First-principles data

| Crystal | Space group | Case | Functional | Remark | Result |
|---|---|---|---|---|---|
| GaN(0001) with 3 Cl per 4 outermost Ga atoms | - | reaction Ga* + Cl* + CH3SH(g) → Ga(SCH3)* + HCl(g) at a top Ga atom (originally bonded to 3 N and 2 Cl), surface unit cell of 1.05 nm² | r²SCAN+rVV10 | not checked against measurements; the polar slab has an unscreened field | ligand-uptake reaction energy -0.09 eV |
| gas-phase abstraction from SiH₂Cl₂ by GeH₃ to form SiH₂Cl and GeH₃Cl | - | - | transition-state theory with Eckart tunneling on ωB97M-V//ωB97X-D3(BJ) | - | log10 of the ratio of reaction rate to collision rate at 100 °C in the high-pressure limit -18.3; log10 of the ratio of reaction rate to collision rate at 200 °C in the high-pressure limit -15.3; log10 of the ratio of reaction rate to collision rate at 300 °C in the high-pressure limit -13.3; log10 of the ratio of reaction rate to collision rate at 400 °C in the high-pressure limit -11.9 |
| splitting of the silicon–nitrogen bond of SiF₂-NH in the SiF₂NH(SiH₂NH)₃ ring, a molecular model of silicon nitride, on reaction with HF₂⁻ in water | - | 3 additional explicit water molecules, 1 M etchant, associative mechanism | ωB97M-V/SMD//B3LYP-D4 | this method missed its lab check | TS3 electronic energy referenced to the free reactants (Si-O bond-forming step) -54.1 kJ/mol; ΔE_elec of adduct IM4 relative to the isolated reactants -68.7 kJ/mol; electronic energy of the fourth transition state relative to the separated reactants (Si-N breaks and H transfer) -56.9 kJ/mol; electronic energy change from the isolated reactants to the product complex -150.6 kJ/mol |
| clean AlAs(001)-c(4×4)β | - | reaction AsH3(g) → AsH2* + H* (dissociative adsorption) at the two atoms of one dimer (bare As and bare As), central dimer of the block, 1.28 nm² supercell | r²SCAN+rVV10 | - | Δμz per cell at the TS relative to the surface before reaction (z along the outward normal) 0.01 e Å; q_Hirshfeld(reacting H) at the TS -0.01 e |
| manganese segregated at the Ru(0001)∥N-terminated WC-type TaN(0001) coincidence interface | - | area per solute 1.01 nm², supercell with 16:13 surface cells, rotation angle 13.9°, in-plane strains in TaN of 2.2% and 2.2% | RPBE | the same calculation in r2SCAN missed its lab check; an idealized interface, with no sites tried inside the TaN; the fracture surfaces are metastable | change in Griffith work of interfacial separation per solute atom (Rice-Wang, negative if embrittling), solute on the ruthenium fracture surface 0.46 eV |
| amorphous In-Ga mixed oxide with a molar In-to-Ga ratio of 2:1 | - | O atom (neighbours Ga at 1.94 Å (which has 5 O), In at 2.13 Å (6 O), In at 2.23 Å (6 O), In at 2.27 Å (6 O)), non-defective cell, melt-quench realization 3, spectrum broadened by 1 eV, photon energies calibrated using the experimental ZnO peak | LAK with a full core hole on r²SCAN geometries | such values missed their lab check; a learned potential made the glass | oxygen K-edge XAS onset (0.25 Mb cross-section threshold) 532.07 eV; centroid energy of the O K-edge absorption spectrum between 528 and 548 eV 538.40 eV; energy of the 1st of 2 peaks in the oxygen K-edge X-ray absorption spectrum 534.0 eV; E_peak (O K-edge XAS, 2nd of 2 peaks) 539.8 eV |
| (101)-oriented alpha-cristobalite SiO₂ with 4.9 Q3 Si-OH surface sites per nm² | - | band of the O-H stretch of OH bonded to Si (one mode per cell) at the reacting site after the step Hf-O-H* + ZnEt2 → Hf-O-ZnEt* + C2H6 (earlier: HfCl4 binds at O-H and loses Cl as HCl, then H2O replaces the grafted group's Cl with OH, releasing HCl (three times)), 1.6 nm² supercell | PBEsol | such values missed their lab check in r2SCAN+rVV10; another conformer than in r2SCAN+rVV10; the product may have lower forms | harmonic vibrational frequency 3617 cm-1 |
| Langmuir–Hinshelwood step NiCl₂* + BH₂* → NiCl* + BH₂Cl* on Ni(111) | - | - | r²SCAN+rVV10//rev-vdW-DF2 | this method puts whole depositions too far uphill | reaction energy relative to isolated adsorbed species, without coadsorbate interactions 0.42 eV |
| polar orthorhombic Hf₀.₅Zr₀.₅O₂(111) thin film (space group Pca2_1) with rhodium (111) top and bottom electrodes shorted together | - | 6 cation planes thick, ordered alloy, fcc Rh strained to fit the film, abrupt single-domain model, polarization counted from cubic fluorite, with 1/2 F added for each outermost cation at its top interface, polarized away from the top interface | r²SCAN+rVV10 | not checked against measurements; includes any change in the interface's reconstruction | energy change from the stoichiometric interface (relative to F2 at 0 K, uncorrected) -3.17 eV per F added |
| Cu₂Al₃ intermetallic | P-3m1, No. 164 | suspended (0001)-oriented film, 2.99 nm in thickness,, slab of 30 atomic layers cleaved to leave Al 0.95 Å above the underlying Cu plane on each face | r²SCAN | magnetic here, unlike the bulk, perhaps spuriously | relaxed interlayer spacing d_1,2 (layers numbered from the top) 0.890 Å; relaxed interlayer spacing d_2,3 (layers numbered from the top) 0.703 Å; relaxed interlayer spacing d_3,4 (layers numbered from the top) 0.976 Å |
| dangling bond on a Si atom back-bonded to two Si atoms and one O atom near the HfO₂/SiO₂/Si(001) interface (model 2) | - | 0.5 Å into the Si from interface 1, the upper (001) face of Si against SiO2, total charge 0, reaction: Si• + H2 → Si-H + H | RPBE | one path at one site in one model; the same calculation in HSE06 missed its lab check | ΔE of reaction, isolated reactants to isolated products 1.08 eV |
| amorphous In-Ga-Zn oxide (In:Ga:Zn = 5:1:3) | - | O atom (of those within 4 Å) whose 1s level changes most at an O vacancy (charge 0) | r²SCAN ΔSCF | not checked against measurements; a learned potential made the glass; some sites may ionize in a larger cell; some sites aren't minima in HSE06 | average O 1s chemical shift from the mean oxygen binding energy in the defect-free film (21 sites) -0.15 eV; lowest of 21 site-resolved oxygen 1s binding-energy shifts, with the oxygen mean in the defect-free film taken as zero -1.00 eV; O 1s core-level shift (CLS) from the mean O 1s BE of the defect-free film, maximum across 21 sites 0.57 eV; 1-sigma scatter of the oxygen 1s core-electron binding energy shift (ΔCEBE) across 21 sites 0.36 eV; mean O 1s binding-energy shift of the 6 sites coordinated by 2 In and 1 Ga, referenced to the mean for O in the defect-free film -0.12 eV; mean O 1s binding-energy shift of the 5 sites coordinated by 3 In and 1 Zn, referenced to the mean for O in the defect-free film -0.33 eV |
| Si–Si hydrolysis of SiH₂F-SiH₃ (silicon cluster model, aqueous, NH₃-assisted) | - | 3 additional explicit water molecules, 1 M etchant, associative mechanism | ωB97M-V/SMD//B3LYP-D4 | this method missed its lab check | largest free energy barrier at 25 °C measured from the reactants or any preceding minimum 40.7 kJ/mol; common logarithm of the transition-state theory (TST) rate per bond per second in 1 molar etchant at 25 °C 5.7; decimal logarithm of the second-order Eyring rate coefficient per bond in dm³ mol⁻¹ s⁻¹ at 25 °C and infinite dilution 5.7 |
| a-In–Ga–Zn–O with cation ratio In:Ga:Zn = 1:1:4 | - | O atom (bonded to 1 In, 1 Ga and 2 Zn at 1.88 to 2.35 Å), defect-free, melt-quenched sample 6 | LAK on r²SCAN geometries | such values missed their lab check; a learned potential made the glass; the sign means little, as η is near 1 | nuclear quadrupole coupling constant C_Q of ¹⁷O 2.94 MHz |
| aqueous Ge-O scission with OH⁻ as the etching species (Ge(OH)₃-OGe(OH)₃ cluster for GeO₂) | - | no additional explicit H2O molecules, 1 mol/L etchant, associative route | r²SCAN-D4/SMD//B3LYP-D4 | this method missed its lab check; with so few waters the separated reactants lie too high, so the etchant seems too reactive | ΔG(separated reactants → reactant complex) at 25 °C -74.6 kJ/mol; Gibbs energy of activation for TS1 measured from the separated reactants (Ge-O formation and H transfer, 25 °C) -61.8 kJ/mol; relative Gibbs energy of the intermediate adduct (25 °C, separated reactants taken as zero) -92.0 kJ/mol; relative free energy of TS2 at 25 °C (Ge-O cleavage, separated reactants taken as zero) -59.4 kJ/mol; ΔGPC relative to isolated reactants (T = 25 °C) -69.9 kJ/mol |
| the reaction IrCp(CO)2* + O* → IrCp(CO)* + CO2* on Ir(211) precovered with 7.7 O per nm² | - | 1.82 nm² cell | RPBE//rev-vdW-DF2 | an adsorbed state may be short-lived; the barrier may be too low, as DFT didn't follow the whole path; DFT didn't follow the whole path | activation barrier with respect to the separately adsorbed reactants 2.08 eV |
| polar orthorhombic Hf₀.₅Zr₀.₅O₂(111) thin film (space group Pca2_1) with platinum (111) top and bottom electrodes shorted together | - | 6 cation planes thick, ordered alloy, fcc Pt strained to fit the film, abrupt single-domain model, polarization counted from cubic fluorite, with Si in place of all the outermost cations at its top interface, polarized away from the top interface | LDA on r²SCAN+rVV10 geometries | the same calculation in HSE06 missed its lab check; an electrode reconstructed; rough, as the potential in the film isn't linear; the film became distorted at an interface | electron SBH at the interface on the tail side of the polarization vector 3.09 eV; n-type Schottky barrier with polarisation pointing towards the interface 2.10 eV; p-type SBH (polarization away from the interface) 0.70 eV; hole Schottky barrier height with polarization pointing toward the interface 1.69 eV |
| *W(C₆H₆) → *W + *C₆H₆ on W(110) | - | - | rev-vdW-DF2 | - | W–C distance in the transition state, breaking bond 3.37 Å; magnitude of the imaginary frequency at the transition state in the rigid-slab approximation 63 cm-1; net atomic Bader charges summed over the adsorbate in the transition state -1.14 e; ZPE correction to Ea,fwd 0.03 eV |
| amorphous In-Zn oxide (In:Zn = 1:3) | - | O atom (neighbours Zn at 2.00 Å (which has 4 O), Zn at 2.00 Å (4 O), Zn at 2.09 Å (4 O), In at 2.16 Å (5 O); 3.21 Å from the defect) at an O vacancy (charge 0; the missing O was bonded to 2 In and 2 Zn; nearest metals In at 1.5 Å, In at 2.0 Å, Zn at 2.5 Å, Zn at 2.9 Å and Zn at 3.0 Å), 1 eV broadening, energy scale calibrated to ZnO's measured peak | LAK with a full core hole on r²SCAN geometries | not checked against measurements; a learned potential made the glass; includes a lasting rearrangement of the glass | O K-edge XAS peak cross-section (1st of 2 peaks) 1.13 Mb; X-ray absorption cross-section σ at the 2nd of 2 O K-edge peaks 0.43 Mb |
| rhombohedral perovskite LAO | - | Brᵢ, lowest-energy structure on the migration pathway | r²SCAN | rough, as the host's stress is far from linear; a rival form or path lies close; not checked against measurements | charge-state -1 relaxation volume, Fermi level pinned to the valence band edge 34.4 Å3; V_rel (q = -1, EF = CBM) 35.4 Å3 |
| (0001) β-Si₃N₄ bearing 6.0 Si-H bonds and 6.0 NH groups per nm² | - | etch step (*N)2(*NH)SiH + HCl(g) → (*N)2(*NH)SiCl + H2(g) (HCl replacing H), 1.50 nm² supercell | r²SCAN+rVV10 | not checked against measurements | energy change on adsorption of the intact reactant (negative if bound) -0.35 eV; relative energy of the separated products (separated reactants = 0) -0.98 eV; ΔE_rxn from isolated reactants to adsorbed products (before desorption) -1.04 eV; desorption energy of the gas-phase product 0.06 eV |
| Al bearing 3 CH₃CH(CH₂)CH₃ ligands, adsorbed on the mixed Al–Ru-terminated (110) facet of RuAl | - | - | optB88-vdW//rev-vdW-DF2 | the same calculation in rev-vdW-DF2 missed its lab check | energy of adsorption (negative = exothermic) -2.66 eV; formation energy with Al(s), CH₄(g) and H₂(g) as reference states 4.92 eV |
| β-gallium(III) oxide | C2/m, No. 12 | Mg_Ga-C_O pair, charge +2, spin 1/2, on the O site with 3 Ga at a mean 1.91 Å and the Ga site with 6 O at a mean 2.00 Å, about C1 symmetry, nucleus: Ga with 5 O at 1.88 to 2.05 Å, 2.49 Å from the atom with the most spin | DD-PBE0 on HSE06 geometries | - | e²qQ/h for ⁶⁹Ga 26.2 MHz; site spin magnetisation (Voronoi-cell integration) 0.026 electrons |
| the reaction MoCp(CO)2(NO)* + O* → Mo(cyclo[CCHCHCHCH])(CO)2(NO)* + OH* on Mo(110) precovered with 4.6 O per nm² | - | 1.75 nm² cell | RPBE//rev-vdW-DF2 | the barrier may be too high, as the path starts above the reactants' lowest state | activation barrier with respect to the separately adsorbed reactants 3.03 eV |